With r2SCAN ΔSCF on r2SCAN+rVV10 geometries, we obtain for a surface Hf atom (bonded to 5 O and H; 0.9 Å below the adsorbate-free surface's top heavy atom) beside intact adsorbed GeH4 on bare m-HfO2(001) surface (adsorbed at a surface density of 0.95 × 10¹⁴ per cm²) (remark: its lab check passed, but had no case like this; the surface is metastable, as it has a lower form; its calibration, in a metal, may not carry over; at best metastable, as a reacted form is lower; less sure for a transition metal in a compound) a core-level Hf 4f7/2 binding energy (from the vacuum level of the adsorbate-free surface, calibrated to one measured line) of 22.12 eV.